Task: estimate the r2SCAN+rVV10 result for Ni(111) + 9.6 S/nm² (adsorbed on the bare surface) (0.62 nm² cell) (remark: a rebuilt layer, which a real surface needn't reach; its electronic state is in doubt).
Answer: broken backbonds per supercell 14

Q: What does transition-state theory on rev-vdW-DF2//r2SCAN+rVV10 give for the reaction GaCl3 → GaCl2* + Cl* on bare TiN(100) (1.16 nm² cell, gas at 10 Pa) (remark: this method missed its lab check on sticking probabilities; a higher saddle may lie on the way; other bonds change too; the saddle may be that of another motion)?
A: The log kb (base 10, backward reaction, s⁻¹) at 250 °C is 7.6.

Q: What does RPBE on rescaled r2SCAN geometries give for a free-standing 1.13 nm thick (110) film of MoSi2 [I4/mmm] (5 atomic layers, with 5.6 O atoms/nm² adsorbed in an ordered layer on the top face, 300 K, current along [1-10]) (remark: not checked against measurements)?
A: The ballistic conductance per unit width at E − EF = -0.2 eV is 3.33 G₀/nm, the ballistic conductance per unit width at E − EF = -0.1 eV is 2.72 G₀/nm, the ballistic conductance per unit width at E − EF = +0.1 eV is 5.75 G₀/nm and the ballistic conductance per unit width at E − EF = +0.2 eV is 5.69 G₀/nm.

Task: estimate the RPBE//r2SCAN+rVV10 result for the etch step *RuCl + *Cl → RuCl2(g) (the Ru is an adatom, and takes Cl from the terrace) on Ru(0001) with 6.0×10¹⁴ Cl/cm² on its terrace (1.01 nm² cell) (remark: not checked against measurements; the open-shell product is less sure).
Answer: desorption energy of the product molecule 2.56 eV and desorption energy of the gaseous product relative to its most stable adsorbed state found 2.87 eV

Task: estimate the HSE06 on r2SCAN+rVV10 geometries result for zinc blende Al0.67Sc0.33N with In on 4.17% of the cation sites (stress-free, one quasi-random Al30Sc16In2N48 cell) (remark: not checked against measurements).
Answer: valence band top measured from that of the wurtzite phase, using anion alignment -0.21 eV and lowest unoccupied level relative to that of the wurtzite phase, aligned at the anions -0.72 eV

Task: estimate the transition-state theory on optB88-vdW//r2SCAN+rVV10 result for the reaction C6H13S* + H2 → HexSH + H* at a full inhibitor layer of hexanethiol (bound by HexSH → C6H13S* + ½ H2; 6.1 per nm²) on bare Cu(111) (1.48 nm² cell, gas at 10 Pa) (remark: r2SCAN+rVV10 missed its lab check on layers' densities and losses; a higher saddle may lie on the way).
Answer: log kb (base 10, backward reaction, s⁻¹) at 250 °C 7.2 and decadic logarithm of the reaction probability per incident molecule at 250 °C -15.3

Task: estimate the DFT-HSE06 result for N diffusing interstitially in cubic AlAs (path: the lowest for long-range travel, charge -1) (remark: not checked against measurements).
Answer: lowest eigenvalue of the saddle-point elastic dipole tensor relative to the orientation-averaged ground state (positive for lattice expansion) -6.8 eV, intermediate principal component of the activation elastic dipole, saddle point minus orientation-averaged ground state (positive if it expands the crystal) -1.8 eV and highest principal value of the activation elastic dipole tensor (saddle point minus orientation-averaged ground state, positive for expansion) 3.7 eV

Task: estimate the r2SCAN+rVV10 result for one Ar atom on free-standing monolayer 1H-WS2 with two S vacancies, one in each face and as close as they can be (remark: r2SCAN+rVV10 missed its lab check on the few such cases measured).
Answer: E(physisorbed system) − E(clean surface) − E(free adsorbate) -0.150 eV

Q: What does ωB97M-V/SMD//B3LYP-D4 give for Si–O bond cleavage in SiF₃-OAs(OH)₂ (a cluster model of As-doped oxide) by OH⁻ in aqueous solution (3 further explicit waters, etchant at 1 mol/L, associative path) (remark: this method missed its lab check)?
A: The maximum Gibbs energy rise from the reactants or any minimum to a later transition state at 25 °C is 65.4 kJ/mol and the log₁₀(k_TST/s⁻¹) per bond (25 °C, [etchant] = 1 M) is 1.3.

Task: estimate the HSE06 on r2SCAN geometries result for a Ga atom (neighbours O at 1.80, 1.87 and 1.92 Å; H at 1.58 Å; nearest metal Zn at 2.93 Å; 1.58 Å from the defect) at an O vacancy holding one H (charge 0; as H on metal; the missing O was bonded to 3 In and 1 Ga; nearest metals Ga at 2.2 Å, In at 2.4 Å, In at 2.5 Å, In at 2.6 Å and Zn at 3.1 Å) in amorphous In-Ga-Zn oxide (In:Ga:Zn = 1:2:1) (remark: not checked against measurements; a learned potential made the glass; it may ionize in a larger cell; this method's Ga and In couplings were 30 to 70% too small in two measured radicals; the isotropic part lacks core polarization; this form is never the stable one in HSE06).
Answer: ⁶⁹Ga Fermi-contact hyperfine constant 66.9 MHz, principal value of A(⁶⁹Ga) with the smallest magnitude 61.7 MHz, ⁶⁹Ga hyperfine coupling Ayy (intermediate-magnitude principal value) 62.2 MHz and ⁶⁹Ga hyperfine tensor eigenvalue of greatest magnitude 76.7 MHz

Q: What does rev-vdW-DF2 on r2SCAN+rVV10 geometries give for the reaction Si-N + H2 → Si-H + H-N of one molecule with one Si-N bond in Si₃N₄ in non-crystalline form (lowest found in a search over such bonds) (remark: barely checked against measurements; a learned potential made the glass; probably about 0.2 eV too low, to judge by coupled cluster on molecules)?
A: The relative TS energy ΔETS (w.r.t. the gas-phase reactant and guest-free glass) is 1.58 eV.

Task: estimate the r2SCAN+rVV10//rev-vdW-DF2 result for the reaction Mo((CH3)3CN)2(NH2)* → Mo((CH3)3CN)2(NH)* + H* on Mo/N-terminated β-Mo2N(001) (remark: this method puts whole depositions too far uphill; the program warned about an electronic state).
Answer: energy change of the surface reaction, each species adsorbed on its own -0.10 eV

Task: estimate the PBEsol ΔSCF on r2SCAN+rVV10 geometries result for a Si atom (in C4H11O3Si; bonded to 3 O, and to O of the surface) of the adsorbed product of the step O-Si(OEt)3* + H2O → O-Si(OH)(OEt)2* + EtOH (earlier: Si(OEt)4 binds at O-H and loses OEt as EtOH) on am-SiO₂ with a surface OH concentration of 4.1 per nm² (coverage 0.69 per nm²) (remark: not checked against measurements; one small patch, and a learned potential made the glass; the surface is metastable, as it has a lower form; the product may have lower forms).
Answer: core-level Si 2p3/2 binding-energy shift (relative to Si bonded to 4 O in gaseous Si(OEt)4) 0.59 eV

Q: What does DFT-r2SCAN give for the noncentrosymmetric orthorhombic Pca2₁ polymorph of HfO₂ ((011) film at -2% biaxial strain, lowest unconstrained path found for polarization reversal in 32 formula units) (remark: not checked against measurements; the path passes a structure below both polar states)?
A: The ferroelectric switching barrier is 25.0 meV per formula unit.

Q: What does DFT-HSE06 give for wurtzite GaN with 12.5% Zn and 12.5% Zr on the cation sublattice (stress-free, one quasi-random Ga36Zn6Zr6N48 cell) (remark: not checked against measurements)?
A: The ε⊥(0) relative to c at fixed strain is 10.49 and the static k value along c at fixed strain is 14.32.

Q: What does LAK on r2SCAN geometries give for a Ga atom (bonded to 4 O at 1.83 to 1.93 Å) (the lower in coupling of 2 such) in am-InGaZnO₄ (defect-free, quenched sample 3) (remark: such values missed their lab check; a learned potential made the glass)?
A: The ⁷¹Ga QCC (C_Q) is 10.7 MHz.